DFT results

[PBEsol] Mg3Hf2TiPd6 (Cmmm): density = 9.289 g/cm3, mean nearest-neighbour distance = 2.743 angstrom, length of lattice vector a = 4.512 angstrom, b = 13.52 angstrom, c-axis lattice parameter = 6.543 angstrom, mean Hf–neighbor distance (8 nearest neighbors) = 2.757 angstrom
[vdW-DF3-opt2] La6Sn2NO (Fm-3m), bismuth substituting for tin, 1/8 substitution (remark: doubtful: it includes the strain energy of another functional's geometry): substitution energy = 0.08 eV